Simulation summary

crystal & symmetry & functional & result \\
\hline
S1 Te1 Zr1 & Pm & r²SCAN+rVV10 & CIELAB lightness L* 67; redness (a*) -2; CIELAB yellow-blue coordinate b* 3; colour coordinate C* (CIELAB) 4 \\
F3 H1 Na2 O5 S1 Te1 & P2$_1$/c & DFT (r2SCAN) & ⟨V$_{Bader}$⟩(Na) 8.8 Å3; ⟨V$_{Bader}$⟩(H) 1.4 Å3; ⟨V$_{Bader}$⟩(Te) 15.6 Å3; ⟨V$_{Bader}$⟩(S) 3.5 Å3; ⟨V$_{Bader}$⟩(O) 16.1 Å3; ⟨V$_{Bader}$⟩(F) 14.9 Å3 \\
Au1 Ni14 Rh1 & Amm2 & hybrid DFT (HSE06) & theoretical band gap 0.00 eV \\
C2 Ga1 Si1 Ti4 & P$\bar{6}$m2 & DFT (r2SCAN) & shortest Ti–C distance 2.10 angstrom; shortest Ti–Si distance 2.69 angstrom; shortest Ti–Ga distance 2.81 angstrom \\